Calculated properties

vdW-DF-cx gives ZnGeN2 [P-6m2] (remark: doubtful) a density of states within about 0.2 eV of the Fermi level of 0.339 states/eV per atom. r2SCAN+rVV10 predicts that Co₆Pd [No. 12] (-3% biaxial strain in the (100) plane) has a density of states within about 0.2 eV of the Fermi level of 0.838 states/eV per atom, a spin polarisation near the Fermi level of -71.39 % and a largest spin moment on one atom of 1.926 μB. PBE predicts that Ni₃Al₅ [No. 123] (+2% biaxial strain in the (001) plane) (remark: doubtful: the k-mesh, or the interpolation on it, may be too coarse) has a density of states within about 0.2 eV of the Fermi level of 0.282 states/eV per atom. PBEsol predicts that HfZrC2 [R-3m] has a density of states within about 0.2 eV of the Fermi level of 0.149 states/eV per atom. r²SCAN gives PdHfO3 [R-3] (on the lattice of NiHfO3) a density of states within about 0.2 eV of the Fermi level of 0.915 states/eV per atom. WC gives LaScCO [No. 160] (remark: doubtful) a density of states within about 0.2 eV of the Fermi level of 0.179 states/eV per atom. WC predicts that rhombohedral bismuth [No. 166] (remark: doubtful: the average over energy may be far from the value at the Fermi level itself, and can even change the other way) has a density of states within about 0.2 eV of the Fermi level of 0.080 states/eV per atom. PBEsol predicts that Sc2CuSnN4 [P-6m2] has a density of states within about 0.2 eV of the Fermi level of 0.422 states/eV per atom. PBEsol gives L12 NbZn₃ a density of states within about 0.2 eV of the Fermi level of 0.340 states/eV per atom, a mean Fermi velocity of 5.580 10⁵ m/s, a shear modulus (Hill average) of 81.27 GPa, a Young's modulus (Hill average) of 204.3 GPa, an elastic constant C11 of 218.6 GPa and an elastic constant C12 of 101.0 GPa. LAK gives Zn2PbSn [Pm] (-1% biaxial strain in the (001) plane) a density of states within about 0.2 eV of the Fermi level of 0.370 states/eV per atom and a mean Fermi velocity of 11.77 10⁵ m/s. LDA predicts that AgCu4Al5 [C2/m] has a density of states within about 0.2 eV of the Fermi level of 0.222 states/eV per atom. r²SCAN gives TaVMoC₂ [No. 160] a density of states within about 0.2 eV of the Fermi level of 0.617 states/eV per atom. PBE predicts that Mn₆O [No. 162] (+1% uniaxial strain along [0001]) has a density of states within about 0.2 eV of the Fermi level of 1.167 states/eV per atom. r2SCAN+rVV10 gives Be₅Pd [No. 216] (+1% biaxial strain in the (110) plane) a density of states within about 0.2 eV of the Fermi level of 0.146 states/eV per atom. PBE predicts that Ag₂InSn [No. 65] (+2% biaxial strain in the (010) plane) (remark: doubtful) has a density of states within about 0.2 eV of the Fermi level of 0.355 states/eV per atom. WC gives HfMoN2 [P-6m2] a density of states within about 0.2 eV of the Fermi level of 0.617 states/eV per atom and a mean Fermi velocity of 2.920 10⁵ m/s.